Computed values

r2SCAN+U predicts that Ba2CoMoO6 (space group Fm-3m, no. 225) has an overpotential for the oxygen evolution reaction (OER) of 0.53 V, a free energy change from *OH to *O of 1.66 eV, a ΔG_OH* of 0.05 eV and an absolute deviation of ΔG_O − ΔG_OH from 1.6 eV of 0.06 eV. r2SCAN+U predicts that Cr2WO6 (space group Pbcn, no. 60) has an overpotential for the oxygen evolution reaction (OER) of 1.17 V, a free energy change from *OH to *O of 1.02 eV and a ΔG_OH* of 0.54 eV. r2SCAN+U predicts that Zn2Fe3RhO8 (space group P4332, no. 212) has an overpotential for the oxygen evolution reaction (OER) of 0.59 V, a free energy change from *OH to *O of 1.03 eV and a ΔG_OH* of 0.61 eV. r2SCAN+U predicts that cubic NiO has an overpotential for the oxygen evolution reaction (OER) of 0.75 V, a free energy change from *OH to *O of 1.98 eV, a ΔG_OH* of 1.96 eV and an absolute deviation of ΔG_O − ΔG_OH from 1.6 eV of 0.38 eV. r2SCAN+U gives NiWO4 (space group P-421m, no. 113) an overpotential for the oxygen evolution reaction (OER) of 1.00 V, a free energy change from *OH to *O of 2.23 eV, a ΔG_OH* of 1.78 eV and an absolute deviation of ΔG_O − ΔG_OH from 1.6 eV of 0.63 eV. r2SCAN+U with 0 eV on Mn and 0 eV on W predicts that KMnW2O8 (space group P-1, no. 2) (u: Mn 0 W 0) has an overpotential for the oxygen evolution reaction (OER) of 0.40 V, a free energy change from *OH to *O of 1.63 eV and a ΔG_OH* of 1.15 eV. r2SCAN+U with 2 eV on Mo predicts that CrMoO4 (space group I41md, no. 109) (u: Mo 2.0) has an overpotential for the oxygen evolution reaction (OER) of 0.42 V, a free energy change from *OH to *O of 1.65 eV and a ΔG_OH* of 0.59 eV. r2SCAN+U gives Ge2VO6 (space group P42/mnm, no. 136) (face: (1 0 0)) an overpotential for the oxygen evolution reaction (OER) of 0.92 V, a free energy change from *OH to *O of 1.08 eV and a ΔG_OH* of 0.63 eV. r2SCAN meta-GGA predicts that Co2V2O7 (space group P21/c) has an overpotential for the oxygen evolution reaction (OER) of 0.34 V, a free energy change from *OH to *O of 1.57 eV, a ΔG_OH* of 1.47 eV and an absolute deviation of ΔG_O − ΔG_OH from 1.6 eV of 0.03 eV. r2SCAN+U predicts that Ba2MnUO6 (space group I4/m) has an overpotential for the oxygen evolution reaction (OER) of 0.91 V, a free energy change from *OH to *O of 1.42 eV, a ΔG_OH* of -0.56 eV and an absolute deviation of ΔG_O − ΔG_OH from 1.6 eV of 0.18 eV.